DFT-HSE06 run on an O vacancy with added NH near the interface of nitrided SiO2 on the polar faces of 4H-SiC, 0.9 Å into the amorphous SiO2 from interface 1, the Si face, (0001), of 4H-SiC against nitrided SiO2 (remark: one site in one model; the passivant doesn't stay bonded at the defect; its rebonding leaves an atom further out short of a bond; this method missed its lab check) finished: isotropic 29Si hyperfine splitting constant of the atom bearing the most spin density, in the +1 charge state = -519.8 MHz
DFT-HSE06 run on an O vacancy with added 2 H near the interface of orthorhombic Hf0.5Zr0.5O2(100) on amorphous SiO2, 5.7 Å into the amorphous SiO2 from interface 1 (remark: one site in one model; the passivant doesn't stay bonded at the defect; this method missed its lab check) finished: isotropic 29Si hyperfine splitting constant of the atom bearing the most spin density, in the +3 charge state = -1213.4 MHz